With PBE+U, we obtain for SrCoF<sub>5</sub> (C2/c, no. 15) a density of 3.49 g/cm³. Calculations on LiMnF<sub>3</sub> (R3c, no. 161) with r2SCAN yield a density of 3.62 g/cm³, an energy above competing phases of 16 meV/atom and a cohesive energy of 4.48 eV/atom. Calculations on YPt<sub>2</sub>Pb (P6<sub>3</sub>/mmc, no. 194) with r2SCAN yield a density of 13.53 g/cm³, an energy above competing phases of 54 meV/atom, a cohesive energy of 5.44 eV/atom and a states at Fermi level of 0.48 per eV per atom. With r2SCAN, we obtain for molybdenum trioxide (R3c, no. 161) a density of 4.44 g/cm³, an energy above competing phases of 14 meV/atom and a cohesive energy of 5.59 eV/atom. As measured, MoO3 (Pnma) has a density of 4.696 g/cm³ (299 K). As measured, MoO3 (orthorhombic, Pnma) has a cohesive energy of 2136 kJ/mol (atomization energy at 0 K). Calculations on TiTcS2Br2 (Imm2) with r2SCAN yield a density of 4.85 g/cm³, an energy above competing phases of 37 meV/atom and a cohesive energy of 4.41 eV/atom. Calculations on VOs<sub>2</sub> (Pnma, no. 62) with r2SCAN yield a density of 17.17 g/cm³, a cohesive energy of 7.10 eV/atom and a states at Fermi level of 0.595 per eV per atom. With r²SCAN+rVV10, we obtain for Bi<sub>2</sub>AlSe<sub>2</sub>BrCl<sub>4</sub> (P-1, no. 2) a density of 4.94 g/cm³, an energy above competing phases of -6 meV/atom and a cohesive energy of 3.28 eV/atom. Calculations on copper germanium selenide (P3, no. 143) with r2SCAN yield a density of 5.53 g/cm³, an energy above competing phases of 93 meV/atom, a cohesive energy of 3.42 eV/atom and a states at Fermi level of 0.47 per eV per atom. Experimentally, Cu2GeSe3 (Imm2) has a density of 5.57 g/cm³. Calculations on MnCoPtSi (F-43m, no. 216) with r2SCAN yield a density of 10.75 g/cm³, a cohesive energy of 5.09 eV/atom and a states at Fermi level of 0.152 per eV per atom. Calculations on CsNaCdO<sub>2</sub> (Pnma, no. 62) with r2SCAN yield a density of 5.43 g/cm³, an energy above competing phases of 21 meV/atom and a cohesive energy of 2.98 eV/atom. With r²SCAN+rVV10, we obtain for CsICl2 (R-3m) a density of 4.01 g/cm³, an energy above competing phases of -52 meV/atom and a cohesive energy of 2.60 eV/atom. Measurements on CsICl2 (R-3m) find a density of 3.86 g/cm³. Calculations on FeO(OH) (I41md) with r²SCAN+U yield a density of 3.70 g/cm³ and an energy above competing phases of 104 meV/atom. In experiments on FeO(OH) (goethite (α), Pnma), the density is 4.3 g/cm³. With r2SCAN, we obtain for Na<sub>4</sub>AgHg<sub>2</sub>Cd (P-4m2, no. 115) a density of 6.51 g/cm³, a cohesive energy of 1.29 eV/atom and a states at Fermi level of 0.41 per eV per atom. With r2SCAN, we obtain for W<sub>2</sub>OsBe<sub>3</sub> (P6<sub>3</sub>/mmc, no. 194) a density of 13.86 g/cm³, an energy above competing phases of 109 meV/atom, a cohesive energy of 6.08 eV/atom and a states at Fermi level of 0.30 per eV per atom. With r2SCAN, we obtain for β-diniobium nitride a density of 8.21 g/cm³, an energy above competing phases of -149 meV/atom, a cohesive energy of 6.94 eV/atom and a states at Fermi level of 0.37 per eV per atom. In experiments on Nb2N (hexagonal, P63/mmc), the density is 8.31 g/cm³ (theoretical density). With r2SCAN, we obtain for Lu4Ni3 (I-43d) a density of 10.45 g/cm³, an energy above competing phases of 98 meV/atom, a cohesive energy of 4.76 eV/atom and a states at Fermi level of 0.53 per eV per atom.